Simulation summary

* tetragonal Zr2ScAs3 (P4/nmm): r2SCAN density 6.15 g/cc, energy above the convex hull of competing phases 34 meV/atom, cohesive energy 5.39 eV per atom, electronic DOS g(EF) 0.44 per eV per atom
* HfS2 (P63mc): r2SCAN+D4 density 5.82 g/cc, energy above the convex hull of competing phases -88 meV/atom; vs experiment: HfS2 (hexagonal, P-3m1): density 6.03 g/cm³ (theoretical density)
* Ca7Mg2Te4Se5 (P-3m1): r2SCAN density 4.14 g/cc, energy above the convex hull of competing phases 33 meV/atom, cohesive energy 4.14 eV per atom
* orthorhombic AgCsI2 (Cmcm): r2SCAN+rVV10 density 5.16 g/cc, energy above the convex hull of competing phases 9 meV/atom, cohesive energy 2.75 eV per atom
* monoclinic Rh2BaSe4 (P2_1/m): r2SCAN density 6.14 g/cc, energy above the convex hull of competing phases 32 meV/atom, cohesive energy 4.30 eV per atom
* monoclinic VAuO4 (C2/c): r2SCAN density 5.61 g/cc, energy above the convex hull of competing phases 27 meV/atom, cohesive energy 4.72 eV per atom
* rhombohedral AlS (R3m): rev-vdW-DF2 density 2.25 g/cc, energy above the convex hull of competing phases 21 meV/atom
* orthorhombic HfCdMgS4 (Imma): r2SCAN+rVV10 density 4.81 g/cc, energy above the convex hull of competing phases 16 meV/atom, cohesive energy 4.63 eV per atom
* tetragonal Zn2Ni4Y (I4/mmm): r2SCAN density 8.01 g/cc, energy above the convex hull of competing phases 100 meV/atom, cohesive energy 3.93 eV per atom, electronic DOS g(EF) 0.66 per eV per atom
* monoclinic ZrTe2O8 (P2/c): r2SCAN density 5.55 g/cc, energy above the convex hull of competing phases 46 meV/atom, cohesive energy 4.67 eV per atom
* tetragonal Sn2HfO4 (P4_2/mbc): r2SCAN density 6.62 g/cc, energy above the convex hull of competing phases 74 meV/atom, cohesive energy 5.81 eV per atom
* monoclinic Sn9PbO20 (P2/m): r2SCAN+rVV10 density 7.25 g/cc, energy above the convex hull of competing phases 6 meV/atom, cohesive energy 4.90 eV per atom
* orthorhombic AlPtYO5 (Pbam): r2SCAN density 7.24 g/cc, energy above the convex hull of competing phases 74 meV/atom, cohesive energy 5.95 eV per atom
* monoclinic WSb11As12Te36 (Pm): r2SCAN+rVV10 density 6.23 g/cc, energy above the convex hull of competing phases 37 meV/atom, cohesive energy 2.80 eV per atom, electronic DOS g(EF) 0.00 per eV per atom
* ZrSnTe (P4/nmm): r2SCAN density 7.61 g/cc, energy above the convex hull of competing phases -31 meV/atom, cohesive energy 4.52 eV per atom, electronic DOS g(EF) 0.22 per eV per atom; vs experiment: density 7.826 g/cm³ (tetragonal, calculated from X-ray cell)
* Cs2RuIr3SiAs3 (P1): r2SCAN density 8.17 g/cc, cohesive energy 4.79 eV per atom, electronic DOS g(EF) 0.16 per eV per atom